Computed values

Q: What does DFT (r2SCAN) give for Ag2 Cd1 S2 Se2 Si1 [C2, no. 5]?
A: The root-mean-square displacement of sulfur atoms along a at 298 K is 0.125 Å, the square root of the b-axis mean-square displacement of S at 298 K is 0.130 Å and the u_rms of S along c at 298 K is 0.131 Å.

Task: estimate the DFT (r2SCAN) result for LaCu7O12 [Im-3] (at 300 K).
Answer: percentage share of four-phonon interactions in the scattering of heat-conducting phonons 3 and percentage contribution of tunneling to thermal conductivity 3

Task: estimate the DFT (r2SCAN) result for In1 Pd3 Pt3 [P63/m, no. 176].
Answer: principal EFG component V_zz at the Pt site 1.00 ×10²¹ V/m² and η_Q(Pt) 0.76

Task: estimate the DFT (r2SCAN) result for Al1 Cu3 Y4 [Pmm2, no. 25].
Answer: formation enthalpy -0.3 eV atom⁻¹

Task: estimate the DFT (r2SCAN) result for Ba6Mn5O15 [R32].
Answer: magnon band width 61 meV and maximum spin-wave velocity 16 km s⁻¹

Q: What does DFT (r2SCAN) give for Ir1 Nb1 Rh1 Ru1 [Pmmm, no. 47]?
A: The absolute value of eQV_zz/h at the ruthenium nucleus is 19.6 MHz, the highest zero-field quadrupole resonance frequency of the Ru nuclei is 5.56 MHz, the principal EFG component V_zz at the Ir site is -3.74 ×10²¹ V/m² and the η_Q(Ir) is 0.20.

Q: What does r²SCAN+rVV10 give for Ag1 Ba6 Bi2 I3 [C2/m, no. 12]?
A: The density of states at the Fermi level with spin-orbit coupling is 0.35 per eV per atom.

Task: estimate the r²SCAN + spin-orbit coupling result for Bi2 Br1 Gd1 O4 [P4/mmm, no. 123].
Answer: magnetic anisotropy energy density 0.071 MJ/m³ and magnetocrystalline energy 0.063 meV per magnetic atom

Q: What does DFT (r2SCAN) give for Sc4Rh2PtIn [R-3m]?
A: The principal EFG component V_zz at the Pt site is 4.64 ×10²¹ V/m² and the η_Q(Pt) is 0.00.

Q: What does r²SCAN + spin-orbit coupling give for C1 Co1 Fe2 Sn1 [Cmmm, no. 65]?
A: The magnetic anisotropy energy density is 0.77 MJ/m³ and the magnetocrystalline energy is 0.14 meV per magnetic atom.

Task: estimate the DFT (r2SCAN) result for Ni1 O1 S1 Sn1 [P-1, no. 2].
Answer: per-atom electron population of the occupied Ni(3d) states 8.5, occupied Ni 3d band center relative to the valence band maximum -2.48 eV, per-atom electron population of the occupied Sn(5s) states 1.5, occupied Sn 5s band center relative to the valence band maximum -5.34 eV, per-atom electron population of the occupied Sn(5p) states 1.4 and occupied Sn 5p band center relative to the valence band maximum -3.47 eV

Q: What does r²SCAN + spin-orbit coupling give for free holes in Al2 Ca3 Ge2 [Immm, no. 71] (remark: The undoped crystal's own electrons and holes change the coefficient by 10 μV/K or more up to 10²¹ per cm³ at 300 K, up to 10²¹ at 600 K and up to 10²¹ at 900 K, and the second set's often at heavier doping and lower temperature too. Those values, of which some even have their sign reversed, hang on the overlap, and on giving electrons and holes the same relaxation time. r2SCAN can close a real gap. HSE06 gives these bands no gap)?
A: The Seebeck coefficient at 300 K and a carrier concentration of 1e+19 cm⁻³ is 0 μV/K.

Q: What does DFT (r2SCAN) give for a neutral missing Ti atom in O4 Sn1 Ti1 [I41md, no. 109] (Ti-rich limit)?
A: The unrelaxed defect formation energy is 17.48 eV and the total magnetic moment change ΔM is 2 μB.

Q: What does DFT (r2SCAN) give for Ba2 Mn1 O6 Rh1 [Fm-3m, no. 225]?
A: The quadratic spin-wave dispersion coefficient is 476 meV Å² and the exchange stiffness A is 8.0 pJ/m.

Q: What does r²SCAN + spin-orbit coupling give for Y3Mn3S8 [R-3m]?
A: The magnetic anisotropy energy density is -0.014 MJ/m³ and the magnetocrystalline energy is -0.0094 meV per magnetic atom.

Task: estimate the DFT (r2SCAN) result for SmRe2 [P63/mmc].
Answer: convex hull distance ΔE_hull 0.0 meV per atom and E_form (SOC) -0.112 eV atom⁻¹

Q: What does DFT (r2SCAN) give for Hf2RuIr [P4/mmm]?
A: The absolute value of eQV_zz/h at the ruthenium nucleus is 2.68 MHz, the highest zero-field quadrupole resonance frequency of the Ru nuclei is 0.804 MHz, the principal EFG component V_zz at the Ir site is -7.56 ×10²¹ V/m², the η_Q(Ir) is 0.00, the absolute value of eQV_zz/h at the iridium nucleus is 149 MHz and the highest zero-field quadrupole resonance frequency of the Ir nuclei is 74.5 MHz.

Measurements on CoF3 (rhombohedral VF3 type, R-3c) find an ordered moment of 4.4 μB (for Co, neutron diffraction).
Q: What does hybrid DFT (HSE06) give for CoF3 (cobalt(III) fluoride) [P3121, no. 152]?
A: The size of the largest magnetic moment inside any cobalt atomic sphere is 3.16 μB.

Q: What does DFT (r2SCAN) give for Fe2 Hf3 Nb1 [P4/mmm, no. 123]?
A: The magnon band width is 370 meV and the maximum spin-wave velocity is 49 km s⁻¹.

Q: What does DFT (r2SCAN) give for SrAg2GaSn [I4mm]?
A: The rigidity modulus is 19.3 GPa, the Young's modulus E is 52.2 GPa, the lateral contraction ratio ν is 0.35 and the Ranganathan–Ostoja-Starzewski anisotropy index is 0.75.

Task: estimate the r²SCAN+rVV10 result for GeS (germanium monosulfide) [P63mc, no. 186].
Answer: u_rms of Ge along c at 298 K 0.166 Å, Ge RMS displacement ⊥ c at 298 K 0.129 Å, u_rms of S along c at 298 K 0.197 Å and S RMS displacement ⊥ c at 298 K 0.108 Å

Task: estimate the DFT (r2SCAN) result for Al1 Co1 Rh1 Y2 [Imm2, no. 44] (remark: The state that began with all its spins parallel has lost its moments, and lies 25 meV per spin above this order in r2SCAN, which is far less than parallel spins do in the model. So its spins don't follow the model, and none of these values can be relied on).
Answer: AFM–PM transition temperature T_N 176 K, mean-field transition temperature T_MF 324 K, magnon band width 204 meV and maximum spin-wave velocity 110 km s⁻¹

Q: What does r²SCAN+rVV10 shifted to the HSE06 gap give for Cs3 Np1 Se6 Sr2 [C2/m, no. 12]?
A: The n at 589 nm along the indicatrix axis 35° from the crystallographic c axis is 2.45, the principal refractive index at 589 nm (52° from a) is 2.55 and the index of refraction along b at a wavelength of 589 nm is 3.03.

Task: estimate the r²SCAN+rVV10 result for Bi1 In1 S2 [R3m, no. 160].
Answer: root-mean-square displacement of Bi along one axis at 0 K 0.037 Å, root-mean-square displacement of In along one axis at 0 K 0.053 Å and root-mean-square displacement of S along one axis at 0 K 0.058 Å

Task: estimate the r²SCAN with HSE06 band edges result for a substitutional Ru impurity at the Zr site in ZrO2 (zirconium dioxide) [Pca21, no. 29].
Answer: FWHM at 300 K of the luminescence from hole capture by a centre of charge -1 0.58 eV

Task: estimate the r²SCAN + spin-orbit coupling result for Cu1 Fe1 Ge2 Ni1 [Pmma, no. 51].
Answer: magnetic anisotropy energy density 0.18 MJ/m³ and magnetocrystalline energy 0.073 meV per magnetic atom

Task: estimate the DFT (r2SCAN) result for Ir1 La1 Pd1 Sn2 [P21/m, no. 11].
Answer: absolute value of eQV_zz/h at the iridium nucleus 13.1 MHz and highest zero-field quadrupole resonance frequency of the Ir nuclei 6.59 MHz

Task: estimate the r²SCAN+rVV10 with HSE06 band edges result for Cd vacancy in CdZn3Se4 [Amm2].
Answer: lattice reorganization energy λ (e⁻ capture, initial q = -1) 0.28 eV, mean energy of the phonons coupled to electron capture by a center of charge -1 18 meV, Huang–Rhys factor (lower bound) for electron capture in the -1 charge state 15.8, classical barrier for nonradiative electron capture in the -1 charge state 0.56 eV, photoluminescence peak energy for radiative recombination of a conduction-band electron with the defect in charge state -1 0.80 eV and emission bandwidth at 300 K for electron capture by a center of charge -1 0.29 eV

Q: What does r²SCAN with HSE06 band edges give for Al on Sn's site in Zn2SnO4 [P4122]?
A: The (0/+) donor level above the valence band is 0.59 eV.

Task: estimate the DFT (r2SCAN) result for recoil-free γ-ray resonance absorption by iridium-193 in Ir1 Mg1 O4 [Pnc2, no. 30].
Answer: quadrupole splitting ΔE_Q of Ir -4.99 mm/s, principal EFG component V_zz at the Ir site -32.3 ×10²¹ V/m² and η_Q(Ir) 0.10

Q: What does r²SCAN + spin-orbit coupling give for La3(BO3)S3 [P-1]?
A: The thermopower S (undoped, T = 900 K) is -595 μV/K.

Q: What does DFT (r2SCAN) give for Ni1 Pt1 Zr2 [Amm2, no. 38]?
A: The principal EFG component V_zz at the Pt site is 32.0 ×10²¹ V/m² and the η_Q(Pt) is 0.28.